Calculated properties

Crystal; Space group; Functional; Result; measured
TiNb3O6; R-3; PBE; "D_calc 5.29 g/cm3; energy relative to competing phases -66 meV atom⁻¹; energy of cohesion 7.05 eV/atom"; -
Na3Ni4Se8; R-3m; r2SCAN+rVV10; "D_calc 5.12 g/cm3; energy relative to competing phases 46 meV atom⁻¹; energy of cohesion 3.56 eV/atom; density of states at the Fermi energy 0.36 per eV per atom"; -
sodium bismuth sulfide; I4_1/amd; PBE; cell volume per atom 24 Å³/atom; -
Cu2ZnBr4; I-42m; HSE06; E_f -0.8 eV/atom; -
Ti3Te2S2Cl4; P2/m; HSEsol; theoretical bandgap energy 0.2 eV; -
BaPb2F6; P-6; HSEsol; "theoretical band gap including spin-orbit coupling 4.83 eV; energy relative to competing phases 38 meV atom⁻¹"; -
CaAl2Se4; Cccm; r2SCAN's harmonic phonons; "band-gap ZPR (fixed lattice, r2SCAN phonons) -158 meV; electron–phonon band gap shift at 300 K from r2SCAN phonons, excluding thermal expansion -317 meV"; -
Na3NbS4; P-43m; HSE06; theoretical minimum direct band gap 4.03 eV; -
ArCsZnCl3; P-1; r2SCAN; net magnetic moment μ 0.0 μB/atom; -
K2LiBO3; C2; r2SCAN; "D_calc 2.47 g/cm3; energy relative to competing phases 83 meV atom⁻¹; energy of cohesion 4.72 eV/atom"; density 2.5 g/cm³ (single crystal, calculated from the measured cell, X-ray diffraction)
UAsP; P4/nmm; r2SCAN+rVV10; net magnetic moment μ 0.0 μB/atom; -
KAgPtBr6; R3; r2SCAN+rVV10; cell volume per atom 28 Å³/atom; -
Rb2Zn3TeS3; Cc; HSE06; theoretical bandgap energy 3.5 eV; -
Li3YO3; Pm-3m; HSE06; theoretical minimum direct band gap 3.41 eV; -
Cs3Lu2Br9; P-3m1; r2SCAN+rVV10; "D_calc 4.95 g/cm3; energy relative to competing phases 16 meV atom⁻¹; energy of cohesion 3.89 eV/atom"; -
CsAsTeO6; P6_322; r2SCAN; E_f -1.4 eV/atom; -